According to HSE06-D3(BJ)//r2SCAN+rVV10 with a CCSD(T) cluster correction, the etch step (*O)3SiF + HF(g) + H2O(g) → (*O)2SiF2 + *OH + H2O(g) (HF breaking the Si-O back bond, with H2O as the proton's relay; once the site has reacted with 1 HF) on bare (0001) surface of α-quartz SiO2, capped by siloxane (Si–O–Si) bridges (cell area 1.44 nm²) (remark: r2SCAN+rVV10 missed its lab check on barriers) has an activation barrier (from the adsorbed state) of 0.70 eV, a transition-state energy (relative to the separated reactants) of -0.01 eV and a reverse barrier (from the adsorbed products) of 0.15 eV.